Compound  Symmetry  System  Method  Remark  Specific surface energy [J m-2]  measured
MnP-type IrSi  Pnma  (001) surface, 12.5 Å film  SevenNet-l3i5 (machine-learned potential)  -  1.43  -
orthorhombic SnAg<sub>3</sub>(100) slab  -  9.6 Å thick film  GGA-PBEsol  -  0.75  -
InCu<sub>2</sub>ScO<sub>4</sub>(11-20) slab  P-3m1  4.8 Å thick film  WC  doubtful: it includes the strain energy of another functional's geometry  1.19  -
TaW6  Fmmm  (010) surface, 4.5 Å film  SevenNet-0 (machine-learned potential)  -  2.88  -
TiTaSi<sub>2</sub>(11-20) slab  R-3m  7.1 Å thick film  GGA-PBEsol  -  2.05  -
GaInNAs(11-20) slab  P3m1  7.4 Å thick film  PET-OMat-S (machine-learned potential)  -  -0.10  -
In<sub>3</sub>NAs<sub>2</sub>(100) slab  Imm2  4.0 Å thick film  GGA-PBEsol  -  0.48  -
wurtzite indium arsenide(11-20) slab  P6<sub>3</sub>mc  8.7 Å thick film  MACE-MPA-0+D3(BJ) (machine-learned potential)  -  0.61  InAs (F-43m): surface energy 0.43 J/m² (single crystal, (110) face, indentation)
alpha-cristobalite silica(001) slab  P4<sub>1</sub>2<sub>1</sub>2  8.9 Å thick film  rigid-ion Morse (force field)  -  2.27  SiO2 (phase not stated): mean surface energy 0.307 J/m² (silica)
FeSi-type ruthenium monosilicide(001) slab  -  4.7 Å thick film  r²SCAN  doubtful: it includes the strain energy of another functional's geometry  2.15  -
PdPtSi<sub>2</sub>(010) slab  Pmc2<sub>1</sub>  18.2 Å thick film  rev-vdW-DF2  doubtful: it includes the strain energy of another functional's geometry  2.21  -
β-tin-type indium antimonide(100) slab  I-4m2  14.5 Å thick film  GGA-PBEsol  -  0.43  -